DFT results

crystal, case, theory, remark, closest bonding distance of adsorbate C to surface Rh [angstrom], largest adsorption-induced change in Co-C bond length [angstrom], largest adsorption-induced change in C-C bond length [angstrom]
CoCp2 adsorbed on bare Rh(111), "undissociated, 1.01 molecules/nm²", r²SCAN+rVV10, the clean slab may have lower forms, 2.19, 0.094, 0.058